Compound & Symmetry & System & Method & ΔE (RPBE) relative to the lower-lying structure in the trial report [meV/atom] \\
\hline
pyrochlore Y$_2$Ti$_2$O$_7$ & Fd-3m & compare: structure & RPBE against the same structure & 18 \\
CsYCdTe$_3$ & R3m & compare: structure & RPBE against the same structure & 40 \\
Cs$_2$Si$_2$S$_5$ & I-42m & compare: structure & RPBE against the same structure & 37 \\